CuO3V in Cm, no. 8, (010) facet, 6.3 Å thick film / r2SCAN / ionization energy 5.01 eV
GeO4Zr in I41/amd, no. 141, (110) facet, 4.7 Å thick film / r²SCAN+rVV10 / ionization energy 8.04 eV
CaHgBr2 in R-3m, (11-20) surface, 18.7 Å film / rev-vdW-DF2 (remark: doubtful: the result may owe much to the strain of another method's geometry) / ionization energy 4.37 eV
Pb4S5Sn in I4/m, no. 87, (100) facet, 13.9 Å thick film / HSE06 / ionization energy 4.47 eV
MnPt2Se6, sheet / HSE06 / ionization energy 5.80 eV
K2Ni3S4 in Fddd, no. 70, (010) facet, 5.0 Å thick film / r2SCAN / ionization energy 3.65 eV
AsB2N in C2, no. 5, nanosheet, 2 monolayers / r²SCAN+rVV10 / ionization energy 5.52 eV
Bi2Ca3HNa in Immm, no. 71, (010) facet, 9.4 Å thick film / r2SCAN / ionization energy 2.77 eV